Crystal, Space group, Case, Theory, Work function [eV]
TiNbO4, Cmmm, "(100) surface, 6.6 Å film", PBE, 4.8